| formula | space group | case | method | remark | E_form [eV per atom] | experimental value |
|---|---|---|---|---|---|---|
| PbTiO2S | Amm2 | - | PBE | - | -1.77 | - |
| CdCaO2 | P-4m2 | - | PBEsol | - | -1.96 | - |
| Co3Al4 | Cm | - | MACE-MPA-0 (machine-learned potential) | - | -0.35 | - |
| Mo2AsP | P-6m2 | - | MACE-MPA-0 (machine-learned potential) | - | -0.45 | - |
| HfTi2Mo3N6 | P3m1 | - | PBEsol | - | -1.13 | - |
| Gd3InO6 | R-3 | - | PBE+U | - | -3.40 | - |
| Cr3CoPdNi | P4mm | - | PET-OMat-S (machine-learned potential) | - | 0.23 | - |
| TlLi3H8N4 | I-4 | - | PBEsol | - | -0.43 | - |
| CeTi2Si2Sb | P4mm | - | MACE-MPA-0 (machine-learned potential) | - | -0.43 | - |
| Sr2AsF | P4/mmm | - | LDA | - | -2.37 | - |
| Cd2Zn5O7 | R3m | - | PBE+D2 | doubtful: it includes the strain energy of another functional's geometry | -1.32 | - |
| HfZr4N5 | C2/m | - | PBE | doubtful: it includes the strain energy of another functional's geometry | -1.78 | - |
| Ag2VO3 | P21/c | - | PBE+U | - | -1.34 | - |
| Sn2SiGeTe8 | Pmmm | - | MACE-MPA-0 (machine-learned potential) | doubtful: it relaxed to a cell whose proportions differ from the given one's by over 8% | 0.12 | - |
| AuSb4 | Ccce | - | LAK | doubtful: it includes the strain energy of another functional's geometry | 0.24 | - |
| γ-NaFeO2 | - | starting from the P212121 structure | PBEsol | not the ground state | -1.38 | NaFeO2 (phase not stated): formation enthalpy -706.1 kJ/mol (298.15 K) |